Calculated properties

Compound	Case	Method	Remark	Result
amorphous Al2O3 with 7.2 OH/nm²	band of the O-H stretch of OH bonded to two Al (the 2nd highest in wavenumber of 3 such; one mode per cell), 1.1 nm² surface cell	r²SCAN+rVV10	such values missed their lab check in r2SCAN+rVV10; one small patch, and a learned potential made the glass	harmonic vibrational frequency 3735 cm⁻¹; Morse-corrected vibrational frequency 3547 cm⁻¹; harmonic frequency ω of the deuterated analog (D for H) 2717 cm⁻¹
diamond-cubic germanium	(Sb_{Ge} + H_{i}) complex, at the measured lattice, charge 0, C3v symmetry, local vibrational mode: the 2nd highest of 2, a bend or wag of H across its bond to Ge, 2-fold degenerate	HSE06 hybrid DFT	the cell may be too small	harmonic frequency calculated in the 64-atom host supercell with one k-point 832 cm⁻¹
gaseous Ti(SH)⁻	triplet, anion of: (sulfanyl)titanium	ωB97X-D3(BJ)	-	harmonic normal-mode frequency no. 1 of 3 counted from the lowest 281 cm⁻¹; harmonic normal-mode frequency no. 2 of 3 counted from the lowest 412 cm⁻¹; harmonic normal-mode frequency no. 3 of 3 counted from the lowest 2695 cm⁻¹
gaseous Sb4	name: tetraantimony	ωB97X-D3(BJ)	-	harmonic normal-mode frequency no. 1 of 6 counted from the lowest 162 cm⁻¹; harmonic normal-mode frequency no. 2 of 6 counted from the lowest 162 cm⁻¹; harmonic normal-mode frequency no. 3 of 6 counted from the lowest 212 cm⁻¹; harmonic normal-mode frequency no. 4 of 6 counted from the lowest 212 cm⁻¹; harmonic normal-mode frequency no. 5 of 6 counted from the lowest 212 cm⁻¹; harmonic normal-mode frequency no. 6 of 6 counted from the lowest 287 cm⁻¹
wurtzite aluminium nitride	(H_{i} + N_{i}) complex, charge -2, Cs symmetry, local vibrational mode: the 2nd highest of 4	PBEsol at r²SCAN's lattice	-	harmonic frequency calculated in the 72-atom host supercell with one k-point 1321 cm⁻¹
clean Si0.75Ge0.25(001)-2×1	band of the twist of SiH2 bonded to two Si (mixed with the wag of SiH2 bonded to two Si; one mode per cell) at the reacting site after the step Si2H6(g) → Si2H5* + H* (at the two atoms of one dimer (bare Si and bare Si)), 2.4 nm² cell	rev-vdW-DF2	the product may have lower forms	harmonic vibrational frequency 632 cm⁻¹
gaseous SeO2	name: selenium dioxide	ωB97X-D3(BJ)	-	harmonic normal-mode frequency no. 1 of 3 counted from the lowest 391 cm⁻¹; harmonic normal-mode frequency no. 2 of 3 counted from the lowest 1044 cm⁻¹; harmonic normal-mode frequency no. 3 of 3 counted from the lowest 1081 cm⁻¹
Si(001)-2×1 surface without adsorbates	band of the rock of GeH2 bonded to Ge and Si (mixed with the rock of GeH2 bonded to Ge; motion of the slab's own bonds; one mode per cell) at the reacting site after the step Ge2H6(g) → Ge2H5* + H* (at neighbouring atoms of two dimers in one row (bare Si and bare Si)), 2.4 nm² surface cell	DFT (PBEsol)	the product may have lower forms; less sure, as it couples to atoms that were held	harmonic vibrational frequency 412 cm⁻¹